Computed values

[r²SCAN] hcp Ru(0001) / 7.3 F atoms per nm² / CsCl-type NiAl(110) junction, listed from the bottom up, matched at 13:7 surface cells, strained by up to 1.1%, close-packed rows parallel (remark: an idealized interface; a lower structure may exist): mean Bader charge of the interlayer's F atoms = -0.97 e, shortest fluorine-aluminum distance = 1.77 Å, shortest fluorine-nickel distance = 2.87 Å, shortest fluorine-ruthenium distance = 3.16 Å
[r²SCAN] junction of two Cu3Au-type Al₃Sc(111) electrodes separated by a layer of F with an areal density of 8.1 atoms nm⁻², listed from the bottom up, close-packed rows parallel, the two leads twinned (remark: an idealized interface; a lower structure may exist): mean Bader charge of the interlayer's F atoms = -0.88 e, shortest fluorine-aluminum distance = 1.80 Å, shortest fluorine-scandium distance = 1.94 Å
[r²SCAN] MnP-type NiSi(010) with 3.5 F/nm² at its interface with another MnP-type NiSi(010), listed from the bottom up, close-packed rows parallel (remark: an idealized interface): mean Bader charge of the interlayer's F atoms = -0.94 e, shortest fluorine-silicon distance = 1.70 Å, shortest fluorine-nickel distance = 2.86 Å
[r²SCAN] B20-CoSi(001)/F (7.8 nm⁻²)/B20-CoSi(001) structure, listed from the bottom up, close-packed rows parallel (remark: an idealized interface): mean Bader charge of the interlayer's F atoms = -0.89 e, shortest fluorine-silicon distance = 1.60 Å, shortest fluorine-cobalt distance = 2.01 Å